Fe3Ni7 [C2/m, No. 12] was studied in r2SCAN+rVV10, where its N(E) within ~0.2 eV of EF equals 0.643 states/eV per atom, its spin polarization near the Fermi level equals -55.88 % and its maximum local spin moment equals 3.188 Bohr magnetons.
Within r²SCAN, CrPt5 [P4/mmm, No. 123] is found to have a magnetic moment per atom of 0.37 μ_B/atom.
Within r²SCAN, Pb2RuTaO6 [P4/mmm, No. 123] (-1% (110) biaxial strain) is found to have a unit-cell parameter a of 4.021 angstrom, a unit-cell parameter c of 7.941 angstrom, a theoretical density of 10.25 g/cc, a ⟨dNN⟩ of 2.122 angstrom, a d_min(Pb–first shell) of 2.662 angstrom and a longest Pb bond length in the first coordination shell of 3.000 angstrom.
CuGaP2Se6 [P-31c] was studied in B3LYP, where its computed electronic band gap equals 1.53 eV.